Calculated properties

[DFT (PBE)] CaCuO₂ (space group P4/mmm, tetragonal), -1% biaxial strain in the (100) plane: density of states within about 0.2 eV of the Fermi level = 0.175 states/eV per atom, mean Fermi velocity = 6.665 10⁵ m/s, energy relative to the unstrained cell = 1.657 meV/atom, mean in-plane stress, positive in tension = -2.269 GPa
[DFT (PBE)] AlNi (space group P6̄m2, hexagonal), on the lattice of TiAl: density of states within about 0.2 eV of the Fermi level = 0.770 states/eV per atom, mean Fermi velocity = 3.738 10⁵ m/s, largest spin moment on one atom = 0.000 μB, Drude plasma energy (mean over directions) = 4.786 eV, Drude plasma energy (in the basal plane) = 3.987 eV, Drude plasma energy (along c) = 6.076 eV
[DFT (PBEsol)] RuZr (space group Pm3̄m, cubic), on the lattice of TiRu: density of states within about 0.2 eV of the Fermi level = 0.291 states/eV per atom, mean Fermi velocity = 8.931 10⁵ m/s
[DFT (r2SCAN)] B2 CoGa (space group Pm3̄m, cubic): density of states within about 0.2 eV of the Fermi level = 0.523 states/eV per atom, mean Fermi velocity = 2.629 10⁵ m/s, Drude plasma energy (mean over directions) = 4.088 eV, resistivity times mean free path, ρλ (mean over directions) = 15.68 10⁻¹⁶ Ω m²
[DFT (r2SCAN)] AuPdSbSn (space group P3m1, trigonal): density of states within about 0.2 eV of the Fermi level = 0.379 states/eV per atom, mean Fermi velocity = 8.971 10⁵ m/s, shear modulus (Hill average) = 28.98 GPa, Young's modulus (Hill average) = 79.26 GPa, elastic constant C11 = 132.6 GPa, elastic constant C12 = 90.41 GPa
[AM05] ScAuGe (space group P63mc), -4.5% biaxial strain in the (0001) plane (remark: doubtful): density of states within about 0.2 eV of the Fermi level = 0.218 states/eV per atom
[DFT-LDA] B1 SeY: density of states within about 0.2 eV of the Fermi level = 0.478 states/eV per atom, mean Fermi velocity = 8.730 10⁵ m/s
[rev-vdW-DF2] Al₂RhTi (space group P3m1, trigonal): density of states within about 0.2 eV of the Fermi level = 0.963 states/eV per atom, mean Fermi velocity = 2.070 10⁵ m/s
[WC] AlLi (space group Fd3̄m, cubic), on the lattice of LiZn: density of states within about 0.2 eV of the Fermi level = 0.158 states/eV per atom, mean Fermi velocity = 5.287 10⁵ m/s
[DFT (r2SCAN)] N₄NbTi₂Zr (space group P4/mmm, tetragonal): density of states within about 0.2 eV of the Fermi level = 0.393 states/eV per atom
[revPBE] CMoW (space group P3m1, trigonal): density of states within about 0.2 eV of the Fermi level = 0.502 states/eV per atom, mean Fermi velocity = 6.151 10⁵ m/s, Drude plasma energy (mean over directions) = 6.512 eV, Drude plasma energy (in the basal plane) = 5.991 eV, Drude plasma energy (along c) = 7.445 eV, resistivity times mean free path, ρλ (mean over directions) = 7.994 10⁻¹⁶ Ω m²
[DFT (PBE)] S₂Ti (space group I4₁/amd, tetragonal) (remark: doubtful): density of states within about 0.2 eV of the Fermi level = 0.148 states/eV per atom